DFT results

| compound | symmetry | case | theory | cell length a [angstrom] | b lattice parameter [angstrom] | unit-cell edge length c [angstrom] | mass per unit volume [g/cm^3] | mean nearest-neighbour distance [angstrom] | minimum distance from Ge to its nearest neighbors [angstrom] |
|---|---|---|---|---|---|---|---|---|---|
| ordered Ge0.5Si0.5O2 | P2_1 | +1.5% strain applied along the [100] axis | r2SCAN | 5.025 | 8.408 | 5.101 | 2.914 | 1.632 | 1.720 |